Calculations on the reaction Zn-O + H2 → Zn-H + H-O of one molecule with one Zn-O bond in InGaZnO4 glass (one Zn–O bond (2.05 Å, chosen for a low saddle-point energy), Zn under attack 4-fold coordinated by O, leaving O shared by 2 Ga and 2 Zn at 99°, 113° and 126° to the bond) with PBE0-D3(BJ) on r2SCAN+rVV10 geometries (remark: a learned potential made the glass; reducing the cations instead may be far more favourable) yield a theoretical electronic gap of the cell at k = 0 in the transition state (TS) of 3.37 eV and a theoretical E_g(Γ) of the product cell of 3.28 eV.
With PBE0-D3(BJ) on r2SCAN+rVV10 geometries, we obtain for the reaction Al-O + NH3 → Al-NH2 + H-O of one molecule with one Al-O bond in Al2SiO5 glass (one typical site: 1.8 Å bond, attacked Al with 4 O neighbors, leaving O with 1 Si and 2 Al neighbors, angles to the bond 92° and 138°) (remark: a learned potential made the glass) a theoretical band gap at Γ of the host cell before the molecule is added of 6.51 eV, a theoretical band gap E_g of the simulation cell (Γ point, pre-reactive complex) of 6.51 eV, a theoretical electronic gap of the cell at k = 0 in the transition state (TS) of 6.46 eV and a theoretical E_g(Γ) of the product cell of 6.34 eV.
Calculations on the reaction Si-Si + H2S → Si-SH + H-Si of one molecule with one Si-Si bond in hydrogenated amorphous silicon carbide (SiC:H) with 42% H (modelled as Si40C44H60) (at one 2.4 Å bond picked for a low transition state, with the attacked Si bonded to 3 C and 1 Si, and the leaving Si to 3 C and 1 Si at angles of 96°, 101° and 118° to the bond) with PBE0-D3(BJ) on r2SCAN+rVV10 geometries (remark: the glass is a bond-switching model) yield a theoretical band gap at Γ of the host cell before the molecule is added of 4.32 eV, a theoretical band gap E_g of the simulation cell (Γ point, pre-reactive complex) of 4.32 eV, a theoretical electronic gap of the cell at k = 0 in the transition state (TS) of 4.27 eV and a theoretical E_g(Γ) of the product cell of 4.31 eV.